First-principles data

α-quartz silicon dioxide in P3₂21, trigonal, nearest-neighbor Sn_Si–F_O pair, in the q = +1 charge state; r2SCAN (remark: such values missed their lab check); O 1s binding energy shift relative to defect-free bulk in the initial-state approximation (single atom 4.2 Å from the defect centre) 0.55 eV; Si 2p binding energy shift relative to defect-free bulk in the initial-state approximation (single atom 4.5 Å from the defect centre) 1.55 eV; Si 2p binding energy shift relative to defect-free bulk in the initial-state approximation (single atom 4.6 Å from the defect centre) 1.46 eV; O 1s binding energy shift relative to defect-free bulk in the initial-state approximation (single atom 5.9 Å from the defect centre) 1.20 eV
monoclinic hafnia, nearest-neighbor Hᵢ–Ti_Hf pair, in the q = +1 charge state; r2SCAN (remark: such values missed their lab check); initial-state O 1s ΔBE referenced to the defect-free host (1 atom, distance to defect center 3.0 Å, algebraic minimum over 2 nonequivalent sites at that distance) 0.21 eV; initial-state chemical shift of the oxygen 1s binding energy, referenced to the perfect lattice, for the atom with the higher value of 2 distinct kinds lying 3.0 Å from the centre of the defect 0.27 eV; O 1s binding energy shift relative to defect-free bulk in the initial-state approximation (single atom 3.1 Å from the defect centre) 0.32 eV; O 1s binding energy shift relative to defect-free bulk in the initial-state approximation (single atom 3.3 Å from the defect centre) 0.20 eV; O 1s binding energy shift relative to defect-free bulk in the initial-state approximation (single atom 3.7 Å from the defect centre) 0.38 eV; O 1s binding energy shift relative to defect-free bulk in the initial-state approximation (single atom 4.0 Å from the defect centre) 0.14 eV